When the (101) face of Y5CuGa4 (P4/mmm, No. 123) (10.2 Å thick film) is calculated with r2SCAN meta-GGA, the specific surface energy is 1.40 J m⁻².
We ran GGA-PBEsol on the (11-20) face of SrCuAs (P63/mmc, No. 194) (4.2 Å thick film) and found that its specific surface energy is 0.94 J m⁻².
We ran HSE06 hybrid DFT on the (101) face of TiV5Mn4 (P4/mmm, No. 123) (11.2 Å thick film) (remark: doubtful: it includes the strain energy of another functional's geometry) and found that its specific surface energy is 3.49 J m⁻².
We ran r2SCAN+SOC on the (100) face of In2PAs (Pca21, No. 29) (7.3 Å thick film) (remark: doubtful: it includes the strain energy of another functional's geometry) and found that its specific surface energy is 0.32 J m⁻².
When the (111) face of Cs2CeCl6 (Fm-3m, No. 225) (6.1 Å thick film) is calculated with GGA-PBEsol, the specific surface energy is 0.05 J m⁻².
We ran r2SCAN meta-GGA on the (110) face of WMoGe4 (P4/mmm, No. 123) (11.7 Å thick film) and found that its specific surface energy is 1.85 J m⁻².
When the (100) surface of RbAgInCl6 (C2) (3.5 Å film) is calculated with DFT-LDA (remark: doubtful: it includes the strain energy of another functional's geometry), the specific surface energy is 0.25 J m⁻².
We ran HSE06 hybrid DFT on the (110) surface of Ru3RhAl4 (P4/mmm) (8.4 Å film) (remark: doubtful: it includes the strain energy of another functional's geometry) and found that its specific surface energy is 2.47 J m⁻².